Computed values

Formula; System; Method; Remark; ⁶⁷Zn NMR quadrupolar coupling parameter C_Q [MHz]; EFG asymmetry parameter η
a-InGaZnO₄ cooled at a rate of 270 × 10¹² K/s; "Zn atom (bonded to 3 O; 3.20 Å from the defect) at interstitial H (charge -1; as H on metal; nearest metals In at 1.8 Å, Zn at 2.0 Å, Zn at 2.5 Å, Ga at 3.2 Å and Zn at 3.2 Å)"; r2SCAN meta-GGA; "such values missed their lab check; a learned potential made the glass; usually not the lowest form at this charge; includes a lasting rearrangement of the glass"; 46.5; 0.66